{"formula": "Cs2ScInF6 (110) surface", "sg": "No. 225", "case": "13.4 Å thick film", "xc": "PBE", "calculated smallest direct gap [eV]": 3.771}
{"formula": "ordered SnS1.5Te0.5", "sg": "No. 46", "case": "Ti-for-Sn substitution (next to 4 S and 2 Te), 1 of 8 replaced", "xc": "PBE", "substitution energy [eV]": -2.28}
{"formula": "PtCdSb3", "sg": "I4mm", "case": "sheet, 3 layers", "xc": "PBE+D3(BJ)", "cleavage energy [J/m2]": 0.92}
{"formula": "ordered HgSe0.5Te0.5 (11-20) surface", "sg": "No. 156", "case": "4.6 Å thick film", "xc": "PBE", "mean distance to the nearest neighbour [Å]": 2.654, "distance between the film's outermost nuclei [Å]": 2.988, "shortest distance between two atoms [Å]": 2.604}
{"formula": "hexagonal rhenium diboride", "case": "neutral O interstitial, Re-rich environment, 54 atoms per supercell", "xc": "AM05", "remark": "doubtful: it includes the strain energy of another functional's geometry", "formation energy [eV]": 2.62}
{"formula": "TiMoN2 (10-10) surface", "sg": "No. 164", "case": "4.9 Å thick film", "xc": "PBEsol", "density of states within about 0.2 eV of the Fermi level [states/eV per atom]": 0.516}
{"formula": "Nb (columbium)", "sg": "No. 229", "case": "(110) slab, 11.5 Å thick film", "xc": "optB86b-vdW", "density of states within about 0.2 eV of the Fermi level [states/eV per atom]": 1.395}
{"formula": "wurtzite magnesium monoxide (11-20) surface", "case": "6.6 Å thick film", "xc": "PBEsol", "ionization potential [eV]": 5.70, "measured": "MgO (Fm-3m): ionisation energy 9.1 eV (UPS)"}
{"formula": "LaRhSi3", "sg": "I4mm", "xc": "r²SCAN", "density of states within about 0.2 eV of the Fermi level [states/eV per atom]": 0.334}
{"formula": "CoNiAl2", "sg": "No. 4", "xc": "optB88-vdW", "remark": "doubtful: it includes the strain energy of another functional's geometry", "formation energy [eV/atom]": -0.51}
{"formula": "MoCSi", "sg": "I4mm", "case": "Ga substituting for C, 1 in 9", "xc": "r²SCAN", "density of states within about 0.4 eV of the Fermi level [states/eV per atom]": 0.509}
{"formula": "IrCoNiSi6 (100) surface", "sg": "No. 107", "case": "7.7 Å thick film", "xc": "PBE", "density of states within about 0.2 eV of the Fermi level [states/eV per atom]": 0.333}